First-principles data

MS-PBEl run on Sc2Ni2Zn (Immm) (remark: doubtful: it includes the strain energy of another functional's geometry) finished: energy of formation = -0.50 eV/atom
r2SCAN run on Sb2 Ta3 (#166) finished: volume = 21.2 Å³/atom
HSE06 run on Ba1 La1 Pt2 Zn2 (#164) finished: elastic constant C44 = 16.21 GPa, Poisson's ratio (Hill average) = 0.403, longitudinal speed of sound in a polycrystal = 3.009 km/s, transverse speed of sound in a polycrystal = 1.213 km/s, elastic Debye temperature = 140.6 K
HSE06 run on C3 Si11 (#160) finished: density of states within about 0.4 eV of the Fermi level = 0.079 states/eV per atom
PBEsol run on Ag1 Cl6 Ta1 (#148), under biaxial strain of +0.75% in the (0001) plane finished: volume = 24.4 Å³/atom
r2SCAN run on Ti2V (P-3m1) finished: density = 5.157 g/cm³, mean distance to the nearest neighbour = 2.686 Å, lattice constant a = 4.449 Å, lattice constant c = 2.756 Å, mean distance from the V site to its 8 nearest neighbours = 2.703 Å
rVV10 run on Br6 Cu2 Mo1 (#148), under biaxial strain of -2.4% in the (0001) plane finished: density of states within about 0.2 eV of the Fermi level = 0.501 states/eV per atom, spin polarisation near the Fermi level = 97.45 %, largest spin moment on one atom = 1.781 μB, energy relative to the unstrained cell = 6.865 meV/atom, mean in-plane stress, positive in tension = -1.908 GPa
PBEsol run on Rh2 Sc2 Zn1 (#71) finished: phonon-limited resistivity at 300 K = 21.7 μΩ cm